Simulation summary

According to PBEsol+DMFT, CuPtCo₅ (space group No. 107) (+1.5% [110]/[001] shear strain) has a largest lasting magnetic moment of any d shell in the paramagnetic regime of 1.139 Bohr magnetons, a maximum instantaneous local moment of a d shell of 1.696 Bohr magnetons and a mass enhancement factor of 2.701.
At the PBEsol+DMFT level, CoLu (space group No. 166) shows a largest lasting magnetic moment of any d shell in the paramagnetic regime of 0.494 Bohr magnetons, a maximum instantaneous local moment of a d shell of 1.480 Bohr magnetons and a mass enhancement factor of 1.873.